Compound & Functional & Remark & Result \\
\hline
amorphous Hf0.67Sc0.33Ox & r2SCAN+rVV10 & a learned potential made the glass; this method failed its lab check; its conductivities tend to be low & Allen-Feldman thermal conductivity at 100 K 0.408 W m⁻¹ K⁻¹; Allen-Feldman thermal conductivity at 150 K 0.582 W m⁻¹ K⁻¹; Allen-Feldman thermal conductivity at 200 K 0.713 W m⁻¹ K⁻¹; Allen-Feldman thermal conductivity at 250 K 0.807 W m⁻¹ K⁻¹; Allen-Feldman thermal conductivity at 400 K 0.956 W m⁻¹ K⁻¹; Allen-Feldman thermal conductivity at 500 K 1.00 W m⁻¹ K⁻¹ \\
amorphous Si0.62Al0.2B0.12P0.06Ox & r2SCAN+rVV10 & a learned potential made the glass; this method failed its lab check; its conductivities tend to be low & Allen-Feldman thermal conductivity at 600 K 1.06 W m⁻¹ K⁻¹ \\
amorphous Ge–Sb–Te (36 at.% Ge, 31 at.% Sb and 33 at.% Te) & r2SCAN+rVV10 & a learned potential made the glass; this method failed its lab check; its conductivities tend to be low & Allen-Feldman thermal conductivity at 600 K 0.174 W m⁻¹ K⁻¹ \\
amorphous Ga–As–Se (17 at.% Ga, 48 at.% As and 35 at.% Se) & r2SCAN+rVV10 & a learned potential made the glass; the alloy has partly unmixed; this method failed its lab check; its conductivities tend to be low & Allen-Feldman thermal conductivity at 100 K 0.155 W m⁻¹ K⁻¹; Allen-Feldman thermal conductivity at 150 K 0.167 W m⁻¹ K⁻¹; Allen-Feldman thermal conductivity at 200 K 0.173 W m⁻¹ K⁻¹; Allen-Feldman thermal conductivity at 250 K 0.176 W m⁻¹ K⁻¹; Allen-Feldman thermal conductivity at 400 K 0.179 W m⁻¹ K⁻¹; Allen-Feldman thermal conductivity at 500 K 0.180 W m⁻¹ K⁻¹ \\
amorphous Ge17Ag10Se45S28 & r2SCAN+rVV10 & a learned potential made the glass; this method failed its lab check; its conductivities tend to be low & Allen-Feldman thermal conductivity at 600 K 0.158 W m⁻¹ K⁻¹ \\
amorphous silicon zirconium oxynitride (Si0.89Zr0.11O1.455N0.364) & r2SCAN+rVV10 & a learned potential made the glass; this method failed its lab check; its conductivities tend to be low & Allen-Feldman thermal conductivity at 600 K 1.09 W m⁻¹ K⁻¹ \\
amorphous Pb50Ba40Bi10 oxide & r2SCAN+rVV10 & a learned potential made the glass; this method failed its lab check; its conductivities tend to be low & Allen-Feldman thermal conductivity at 600 K 0.364 W m⁻¹ K⁻¹ \\
amorphous Ge–As–Te–Se (17 at.% Ge, 31 at.% As, 23 at.% Te and 29 at.% Se) & r2SCAN+rVV10 & a learned potential made the glass; this method failed its lab check; its conductivities tend to be low & Allen-Feldman thermal conductivity at 100 K 0.123 W m⁻¹ K⁻¹; Allen-Feldman thermal conductivity at 150 K 0.129 W m⁻¹ K⁻¹; Allen-Feldman thermal conductivity at 200 K 0.132 W m⁻¹ K⁻¹; Allen-Feldman thermal conductivity at 250 K 0.133 W m⁻¹ K⁻¹; Allen-Feldman thermal conductivity at 400 K 0.135 W m⁻¹ K⁻¹; Allen-Feldman thermal conductivity at 500 K 0.135 W m⁻¹ K⁻¹ \\
amorphous Ge–Te–Se (6 at.% Ge, 20 at.% Te and 74 at.% Se) & r2SCAN+rVV10 & a learned potential made the glass; this method failed its lab check; its conductivities tend to be low & Allen-Feldman thermal conductivity at 600 K 0.138 W m⁻¹ K⁻¹ \\
amorphous Ge42S38Te20 & r2SCAN+rVV10 & a learned potential made the glass; this method failed its lab check; its conductivities tend to be low & Allen-Feldman thermal conductivity at 100 K 0.153 W m⁻¹ K⁻¹; Allen-Feldman thermal conductivity at 150 K 0.166 W m⁻¹ K⁻¹; Allen-Feldman thermal conductivity at 200 K 0.172 W m⁻¹ K⁻¹; Allen-Feldman thermal conductivity at 250 K 0.175 W m⁻¹ K⁻¹; Allen-Feldman thermal conductivity at 400 K 0.179 W m⁻¹ K⁻¹; Allen-Feldman thermal conductivity at 500 K 0.180 W m⁻¹ K⁻¹ \\
amorphous Ge37Te56Se7 & r2SCAN+rVV10 & a learned potential made the glass; this method failed its lab check; its conductivities tend to be low & Allen-Feldman thermal conductivity at 600 K 0.139 W m⁻¹ K⁻¹ \\
amorphous Nb0.55Ga0.45Ox & r2SCAN+rVV10 & a learned potential made the glass; this method failed its lab check; its conductivities tend to be low & Allen-Feldman thermal conductivity at 100 K 0.371 W m⁻¹ K⁻¹; Allen-Feldman thermal conductivity at 150 K 0.493 W m⁻¹ K⁻¹; Allen-Feldman thermal conductivity at 200 K 0.578 W m⁻¹ K⁻¹; Allen-Feldman thermal conductivity at 250 K 0.640 W m⁻¹ K⁻¹; Allen-Feldman thermal conductivity at 400 K 0.749 W m⁻¹ K⁻¹; Allen-Feldman thermal conductivity at 500 K 0.785 W m⁻¹ K⁻¹ \\